DFT results

According to r2SCAN on HSE06 geometries, Te(O) in baddeleyite (zirconium(IV) oxide) (charge -1, spin 1/2, on the O site with 3 Zr at a mean 2.09 Å, about C1 symmetry, nucleus: Zr with 7 O at 2.04 to 2.39 Å and 1 Te at 3.41 Å, 4.12 Å from the atom with the most spin) (remark: hardly checked against measurements for such a metal; much of the isotropic part may be the PAW potential's error; the isotropic part is numerically unsure by about 3 MHz; the orbital term is left out, and may be large; the isotropic part lacks core polarization; in a test radical the isotropic part was over 25% off the all-electron value) has an isotropic ⁹¹Zr hyperfine coupling a of 3.76 MHz.
At the HSE06 level, the (Mg(Hf)–Y(Hf)) defect complex in hafnium zirconate (HfZrO4) (space group Pc, #7) (polar orthorhombic phase, Hf and Zr in alternate (001) planes, charge 0, spin 1/2, about C1 symmetry, nucleus: Zr with 7 O at 2.05 to 2.27 Å, 2.09 Å from the atom with the most spin) (remark: a lower, rearranged state exists; the isotropic part is numerically unsure by about 3 MHz; the isotropic part lacks core polarization) shows an isotropic ⁹¹Zr hyperfine coupling a of 14.0 MHz.